Simulation summary

NbPTe [Immm, orthorhombic] / r2SCAN+rVV10 / G 65 GPa / modulus of elasticity in tension 158 GPa
Al$_{2}$GaInN$_{4}$ [P$\bar{4}$m2, tetragonal] / r2SCAN meta-GGA / G 100 GPa / modulus of elasticity in tension 254 GPa
lutetium tungstate (Lu$_{2}$W$_{3}$O$_{12}$) [R$\bar{3}$c, rhombohedral] / r2SCAN meta-GGA / G 18 GPa / modulus of elasticity in tension 47 GPa
AuO [C2/c, monoclinic] / r2SCAN meta-GGA / G 24 GPa / modulus of elasticity in tension 66 GPa
IrMgB$_{4}$ [Pbam, orthorhombic] / r2SCAN meta-GGA / G 136 GPa / modulus of elasticity in tension 340 GPa
GaZnHgCuSeS$_{3}$ [P1, triclinic] / r2SCAN meta-GGA / G 29 GPa / modulus of elasticity in tension 76 GPa
BaS8 [C2] / r2SCAN meta-GGA / G 6.2 GPa / modulus of elasticity in tension 16.2 GPa
V$_{7}$InO$_{18}$ [P$\bar{1}$, triclinic] / r2SCAN+U / G 25 GPa / modulus of elasticity in tension 61 GPa
WV$_{3}$ [Fm$\bar{3}$m, cubic] / r2SCAN meta-GGA / G 57 GPa / modulus of elasticity in tension 156 GPa
BiGaKSb$_{2}$As [Pnma, orthorhombic] / r2SCAN+rVV10 / G 21 GPa / modulus of elasticity in tension 50 GPa
monoclinic InVO4 [C2/m] / r2SCAN meta-GGA / G 41 GPa / modulus of elasticity in tension 113 GPa
Al$_{3}$BC [Pnma, orthorhombic] / r2SCAN meta-GGA / G 139 GPa / modulus of elasticity in tension 319 GPa
TiMgDy$_{2}$O$_{6}$ [Pm, monoclinic] / r2SCAN meta-GGA / G 68 GPa / modulus of elasticity in tension 177 GPa
Zr3N2 [Immm] / r2SCAN meta-GGA / G 113 GPa / modulus of elasticity in tension 284 GPa
Pt2Te [Cmcm] / r2SCAN+D4 / G 36 GPa / modulus of elasticity in tension 90 GPa
MnSiP$_{5}$ [P$\bar{1}$, triclinic] / r2SCAN meta-GGA / G 102 GPa / modulus of elasticity in tension 241 GPa
chalcopyrite zinc tin nitride [I$\bar{4}$2d, tetragonal] / r2SCAN+rVV10 / G 68 GPa / modulus of elasticity in tension 177 GPa
Hf$_{4}$C$_{3}$F$_{2}$ [P$\bar{3}$m1, trigonal] / r2SCAN+D4 / G 58 GPa / modulus of elasticity in tension 145 GPa
La$_{16}$As$_{2}$O$_{16}$Te$_{3}$Se$_{2}$ [C2/m, monoclinic] / r2SCAN+rVV10 / G 30 GPa / modulus of elasticity in tension 78 GPa
Al$_{2}$Os$_{3}$Ge$_{3}$ [P$\bar{4}$n2, tetragonal] / r2SCAN meta-GGA / G 108 GPa / modulus of elasticity in tension 276 GPa
GaOsAs [C2/m, monoclinic] / r2SCAN+rVV10 / G 102 GPa / modulus of elasticity in tension 256 GPa
Ga$_{2}$CdGeAs$_{4}$ [Pmn2$_{1}$, orthorhombic] / r2SCAN+rVV10 / G 38 GPa / modulus of elasticity in tension 97 GPa
Ga$_{2}$GeAs$_{2}$ [R3m, rhombohedral] / r2SCAN meta-GGA / G 49 GPa / modulus of elasticity in tension 119 GPa
AgPdMg$_{2}$GeSb [P2$_{1}$/m, monoclinic] / r2SCAN+rVV10 / G 20 GPa / modulus of elasticity in tension 55 GPa